DFT results

formula  space group  theory  electronic density of states at the Fermi level N(E_F) [per eV per atom]
Sc₄C₂PS  P6̄m2, #187  DFT-r2SCAN  0.15
CuZrHfMg  P4mm, #99  DFT-r2SCAN  0.37
Sc₆Cs₄CCl₁₃  I4₁/amd, #141  r2SCAN+rVV10  0.27
ZrHf₂CaN₄  Imma, #74  DFT-r2SCAN  0.20
Ni₆Ge₂Si  P6̄2m, #189  DFT-r2SCAN  0.26
Y₁₅La₄Ca  P4/mmm, #123  DFT-r2SCAN  0.92
Zr₂ScP  Cmcm, #63  DFT-r2SCAN  0.53
AlTaGe  F222, #22  DFT-r2SCAN  0.30
Zn₄YSi₂  Cmmm, #65  DFT-r2SCAN  0.25
NbHf₂Te  P4/mmm, #123  DFT-r2SCAN  0.64
Co₇Mn₂Sc₃  R3̄m, #166  DFT-r2SCAN  0.78
NbBa₂OS₃  Immm, #71  DFT-r2SCAN  0.20
Rh₃Sr₂As₂  C2/m, #12  DFT-r2SCAN  0.47
Ba2Au4In2Ga  I4/mmm  DFT-r2SCAN  0.43
Ta₂Te₃Se  P6̄m2, #187  r2SCAN+rVV10  0.43
Cu₄Hf₃  I4/mmm, #139  DFT-r2SCAN  0.37